We ran ωB97X-D3(BJ) on gaseous P(O)H (name: hydridooxophosphorus) and found that its net atomic charge of phosphorus in the Hirshfeld scheme is 0.35 e, its net atomic charge of oxygen in the Hirshfeld scheme is -0.32 e and its net atomic charge of hydrogen in the Hirshfeld scheme is -0.03 e.